Simulation summary

compound  case  functional  remark  result
amorphous oxide of In and Zn in the atomic ratio 1:2  O atom (bonded to 1 In and 2 Zn at 1.90 to 2.10 Å), quenched, defect-free, sample ID 1  LAK on r²SCAN geometries  such values missed their lab check; a learned potential made the glass  quadrupole coupling C_Q of ¹⁷O 3.34 MHz
aqueous conversion of [Cu(HO2)(OH)(H2O)3] (square pyramidal, doublet, ligand bound by 1 O, protonated at O) to [Cu(HO2)(OH)(H2O)2] (square planar, doublet, ligand bound by 1 O, protonated at O)  balanced by liquid water; ligand, in any protonation state: peroxide  ωB97M-V/SMD//B3LYP-D4 with 12 explicit outer waters and a learned potential's vibrations  not checked against measurements; unsure by about 10 kJ/mol  standard Gibbs energy change at 25 °C 33.0 kJ/mol